We ran r2SCAN meta-GGA on a P atom occupying a S lattice site (PS) in LiTlSSe (C2, no. 5) (1 of 10 replaced) and found that its a-axis length is 8.351 angstrom, its length of lattice vector b is 11.75 angstrom, its unit cell dimension c is 5.810 angstrom, its average distance from the dopant site to its 4 nearest neighbors is 2.605 angstrom and its relative change in mean atomic volume is 0.503 %.
When the (100) surface of Ti2VO4 (Fdd2) (4.7 Å film) is calculated with HSE06 hybrid DFT, the net spin moment is 0.14 Bohr magnetons per atom.
We ran HSE06 hybrid DFT on FeB4O7 (Cmcm, no. 63) and found that its theoretical HOMO-LUMO gap is 3.876 eV and its highest spin moment of any atom is 3.696 Bohr magnetons.
When the (110) surface of Hf4CN3 (P4/mmm) (4.5 Å film) is calculated with r2SCAN meta-GGA, the mean nearest-neighbor separation is 2.192 angstrom, the separation of the film's two opposite outermost atomic planes is 2.530 angstrom and the minimum nearest-neighbour distance is 2.139 angstrom.